With HSE06 on r²SCAN geometries, we obtain for a Zn atom (bonded to 4 O at 1.88 to 2.08 Å) in low-density non-crystalline InGaZnO$_4$ (mass density 4.75 g/cm³) (non-defective cell, melt-quench realization 7) (remark: such values missed their lab check; a learned potential made the glass) a ⁶⁷Zn quadrupole coupling constant (C_Q) of -26.8 MHz.